Computed values

the Pt-Co-Ni compound PtCoNi14 [Amm2] was studied in PBEsol, where its net moment equals 0.7 μB/atom.

Within r2SCAN, the Ru-Ir-Co compound Ru2Ir9Co [P4/mmm] is found to have a net moment of 0.2 μB/atom.

Within PBEsol, the Mn-Pt-Cu-Al compound MnPtCuAl [F-43m] (uudd state) is found to have a net moment of 0.0 μB/atom.

iron selenide (Fe9Se10) [P-1] was studied in PBEsol (remark: doubtful), where its net moment equals 0.4 μB/atom.

Within HSEsol, V2MoSe4Te2 [P-6m2] is found to have a net moment of 0.2 μB/atom.

Within OFR2, gadolinium copper oxide (GdCuO3) [R-3c] is found to have a net moment of 1.4 μB/atom.

Within PBEsol, UFeGa [P-62m] (+1.6% uniaxial strain along [0001]) is found to have a net moment of 0.2 μB/atom.

Within PBEsol, the Co-Ni compound Co3Ni4 [R3] (+1.5% shear deformation between [1-100] and [0001]) is found to have a net moment of 1.0 μB/atom.

the Co-Pt compound CoPt5 [C2/m] (16 GPa) was studied in PBEsol, where its net moment equals 0.5 μB/atom.

MnFeIr2Co2Pb2 [P-4m2] (with the lattice vectors of MnFeIr2Co2Ga2) was studied in PBEsol, where its net moment equals 1.2 μB/atom.

Within GAM, GdOH [R-3m] is found to have a net moment of 2.3 μB/atom.

BaMnOsO6 [P312] (-4.5% biaxial strain in the (0001) plane) was studied in HSEsol, where its net moment equals 0.3 μB/atom.